Compound; Theory; Remark; Segregation energy from the same defect in bulk IrAl (negative if bound) [eV]
diffusion of the interstitial O along the Σ3 (111)[1-10] symmetric tilt grain boundary in CsCl-type IrAl; DFT (r2SCAN); not checked against measurements; -2.54